Computed values

At the r²SCAN+D4 level, Se₄O₈ (space group I-4) shows a crystallographic density Dx of 2.99 g/cm3 and a decomposition energy ΔEd (compound minus competing phases) of 90 meV/atom. Measurements on Se4O8 (downeyite, P42/mbc) find a density of 4.161 g/cm³ (X-ray). According to HSE06, Cu₃BS₃ (space group C222₁) has a calculated energy band gap of 2.1 eV. At the PBE level, EuLi₂O₂ (space group P-3m1) shows a crystallographic density Dx of 5.58 g/cm3, a decomposition energy ΔEd (compound minus competing phases) of 78 meV/atom, a cohesive energy Ec of 4.42 eV/atom and a density of states at the Fermi energy of 0.24 per eV per atom. At the r²SCAN level, CrScS₃ (space group R3c) shows a formation energy per atom of -1.5 eV/atom. At the r²SCAN+rVV10 level, AlHSe (space group C2) shows a magnetic moment of 0.0 Bohr magnetons per atom. According to r²SCAN+rVV10, LaAsTe (space group Pnma) has a formation energy per atom of -1.5 eV/atom. At the PBEsol+DMFT at 600 K with a fixed double counting level, VTiAs (space group I4/mmm) (double counting: fixed, kelvin: 600) shows a magnetic-ion contribution to the states at the poorer edge of the DMFT gap (0 if there is no gap or a wide band sets it) of 0.0 %. At the r²SCAN level, PtNi₂Cl₆ (space group P-3m1) (remark: the magnetic order is undecided) shows a magnetic moment of 0.0 Bohr magnetons per atom.